We ran r²SCAN on silicon-site boron neighboring silicon-site boron in alpha-quartz SiO<sub>2</sub> [P3<sub>2</sub>21, #154] (charge -1, C1 symmetry, local vibrational mode: the highest of 3, in a phonon gap) (remark: its lab check passed, but had no case like this) and found that its harmonic wavenumber is 932 cm⁻¹, its harmonic frequency with both ¹¹B atoms of the defect replaced by ¹⁰B is 953 cm⁻¹ and its mode wavenumber in the harmonic approximation when one Si near the defect is ³⁰Si rather than ²⁸Si is 928 cm⁻¹.

When substitutional tellurium neighboring an oxygen interstitial in diamond cubic Si (charge +1, Cs symmetry, local vibrational mode: the 2nd highest of 2, mostly of atoms other than the defect's O) is calculated with r²SCAN, the harmonic wavenumber is 632 cm⁻¹, the harmonic vibrational frequency (64-site supercell, single k-point) is 645 cm⁻¹ and the harmonic frequency ω with the defect oxygen atom labeled as ¹⁸O instead of ¹⁶O is 630 cm⁻¹.

We ran RPBE at r²SCAN's lattice on interstitial N in wurtzite GaN [P63mc] (charge -1, Cs symmetry, local vibrational mode: the 3rd highest of 5) and found that its harmonic wavenumber is 842 cm⁻¹.

When the band of the antisymmetric Si-C stretch of CH3 bonded to Si (mixed with the rock of CH3 bonded to Si; one mode per cell) at the reacting site after the step O-H* + SiMe3(NMe2) → O-SiMe3* + HNMe2 on hydroxylated wurtzite ZnO(0001), with 5.6 bridging OH per nm² (1.1 nm² cell) is calculated with rev-vdW-DF2 (remark: such values missed their lab check in r2SCAN+rVV10; the slab has an unscreened polarization field; the product may have lower forms), the harmonic wavenumber is 653 cm⁻¹.

We ran PBEsol at r²SCAN's lattice on oxygen-site nitrogen neighboring a hydrogen interstitial in α-Al<sub>2</sub>O<sub>3</sub> (charge +1, C1 symmetry, local vibrational mode: the highest of 2, mainly a stretch of N-H) and found that its harmonic wavenumber is 3127 cm⁻¹.

When C on Si's site next to Ti on Si's site in β-Si3N4 [P63/m] (charge 0, Cs symmetry, local vibrational mode: the highest of 2, in a phonon gap) is calculated with PBEsol at r²SCAN's lattice (remark: its lab check passed, but had no case like this; may lie within the host's longitudinal optical band), the harmonic wavenumber is 750 cm⁻¹.

We ran RPBE at r²SCAN's lattice on hafnium-site tin neighboring the oxygen self-interstitial in monoclinic HfO<sub>2</sub> [P2<sub>1</sub>/c, #14] (charge +2, C1 symmetry, local vibrational mode: the only one) (remark: its lab check passed, but had no case like this; may lie within the host's longitudinal optical band) and found that its harmonic wavenumber is 791 cm⁻¹.

When the band of the Si-H stretch of SiH3 bonded to Si (the higher in wavenumber of 2 such; one mode per cell) at the reacting site after the step SiH4(g) → SiH3* + H* (at an atom of a step's edge and the lower terrace's nearest (bare Si and bare C); with very narrow terraces) on otherwise H-covered 4H-SiC(000-1) with bilayer steps (cell area 2.6 nm²) is calculated with rev-vdW-DF2 (remark: the product may have lower forms), the harmonic wavenumber is 2126 cm⁻¹.

We ran GGA-PBEsol on the band of the Ge-H stretch of GeH bonded to three Ge (one mode per cell) at the reacting site before the step SiH2Cl2(g) → SiHCl2* + H* (at two bonded surface atoms (bare Ge and bare Ge)) on otherwise H-covered Ge(110) (1.4 nm² cell) and found that its harmonic wavenumber is 1958 cm⁻¹.

We ran ωB97X-D3(BJ) on gaseous ZnFCl⁻ (doublet, anion of: chlorofluorozinc) and found that its harmonic normal-mode frequency no. 1 of 3 counted from the lowest is 124 cm⁻¹, its harmonic normal-mode frequency no. 2 of 3 counted from the lowest is 280 cm⁻¹ and its harmonic normal-mode frequency no. 3 of 3 counted from the lowest is 486 cm⁻¹.